When YScZn$_{2}$Ga$_{2}$ [P$\bar{3}$m1] is calculated with r²SCAN, the resistivity times mean free path, ρλ (along c) is 33.13 10⁻¹⁶ Ω m².
We ran PBEsol on LaPtAs [P6$_{3}$/mmc] and found that its resistivity times mean free path, ρλ (along c) is 110.6 10⁻¹⁶ Ω m², its Poisson's ratio (Hill average) is 0.329, its longitudinal speed of sound in a polycrystal is 4.064 km/s, its transverse speed of sound in a polycrystal is 2.054 km/s and its elastic Debye temperature is 245.2 K.
When TiPtRhZn [I$\bar{4}$m2] (in the unit cell of TiPtNiZn) is calculated with r²SCAN, the resistivity times mean free path, ρλ (along c) is 5.474 10⁻¹⁶ Ω m².
When SrRu$_{2}$P$_{2}$ [I4/mmm] is calculated with PBEsol, the resistivity times mean free path, ρλ (along c) is 19.64 10⁻¹⁶ Ω m².